{"formula": "V_Si near the interface of SiO2 on the polar faces of 4H-SiC, model 3", "case": "depth 5.8 Å in 4H-SiC from interface 1, Si-face (0001) 4H-SiC/SiO2, 4-fold C-coordinated site", "xc": "r2SCAN", "remark": "one site in one model; the defect moves or rebonds away from this site; includes a wider rearrangement of the stack; the same calculation in HSE06 missed its lab check", "U_eff (q = +1) [eV]": 0.71, "U_eff (q = 0) [eV]": -0.24}